Calculated properties

LDA+SOC gives Pb2 Pt1 (space group Fm-3m) an E_form of -0.11 eV atom⁻¹.
OFR2 predicts that MgHfZn (space group I4mm) has an E_form of -0.07 eV atom⁻¹.
DFT (r2SCAN) predicts that Mg2 S1 Se3 Te1 Zn3 (space group Cm) has an E_form of -1.02 eV atom⁻¹.
DFT (r2SCAN) predicts that B11 TiAu (space group P4/nmm) has an E_form of -0.48 eV atom⁻¹.
DFT (PBEsol) gives CaLaRhPt (space group Amm2) an E_form of -0.74 eV atom⁻¹.
rVV10 gives Si3Te4 (space group R-3m) an E_form of 0.14 eV atom⁻¹.
SevenNet-l3i5 (machine-learned potential) gives NaAlSe2 (space group I4/mcm) an E_form of -1.04 eV atom⁻¹.
DFT (PBEsol) gives AgIn4 (space group C2/m) an E_form of 0.02 eV atom⁻¹.
OFR2 predicts that Hg3 S2 Te2 Zn1 (space group Pmm2) has an E_form of -0.27 eV atom⁻¹.
DFT (LDA) gives Al4 Ga3 In1 La2 (space group Amm2) an E_form of -0.45 eV atom⁻¹.
DFT (PBEsol) gives Ag2 C3 Cu1 N3 S2 Se1 (space group Cm) an E_form of 0.26 eV atom⁻¹.
DFT (PBEsol) gives SrMgScPt2 (space group I-4m2) an E_form of -0.86 eV atom⁻¹.